DFT results

According to DFT (LDA), sulfur on the nitrogen site (S_N) in C3N (space group Cmmm) (12.5% S) (remark: doubtful: the moment doesn't fit the electron count, so bands are partly filled on this k-mesh) has a theoretical highest occupied to lowest unoccupied eigenvalue gap of 0.000 eV.
According to N12, bismuth on the tin site (Bi_Sn) (site 2 of 2) in MgSn4Te5 (space group C2/m) (1 in 12) has a theoretical highest occupied to lowest unoccupied eigenvalue gap of 0.000 eV.
According to DSH, Fe substituting for Li (3-fold site) in Li2O (space group Pnma) (1 in 16) has a theoretical highest occupied to lowest unoccupied eigenvalue gap of 4.245 eV, a net spin magnetisation per cell of 3 Bohr magnetons and a largest atomic spin magnetic moment of 2.905 Bohr magnetons.
According to r2SCAN+D4, a neutral gallium vacancy defect (Vac_Ga) (next to 2 N) in Ga4NPAs2 (space group Amm2) (32-atom cell) has a theoretical highest occupied to lowest unoccupied eigenvalue gap of 0.000 eV.
According to DFT-HSE06, iridium on the lead site (Ir_Pb) in galena (PbS) (space group Fm-3m) (25% Ir) has a theoretical highest occupied to lowest unoccupied eigenvalue gap of 0.000 eV.
At the DFT-HSE06 level, neutral hydrogen in an interstitial position (H_i) in Pb4Cd3S7 (space group Cm) (42-atom cell) shows a theoretical highest occupied to lowest unoccupied eigenvalue gap of 0.000 eV.
According to HSE06+D3(BJ), antimony on the selenium site (Sb_Se) (site 4 of 4) in HfZrS2Se2 (space group P3m1) (1 in 16) has a theoretical highest occupied to lowest unoccupied eigenvalue gap of 0.000 eV.
At the DFT-HSE06 level, iron on the copper site (Fe_Cu) in triclinic CuWO4 (1 in 4) (remark: not the ground state) shows a theoretical highest occupied to lowest unoccupied eigenvalue gap of 1.120 eV, a net spin magnetisation per cell of 7 Bohr magnetons and a largest atomic spin magnetic moment of 3.546 Bohr magnetons.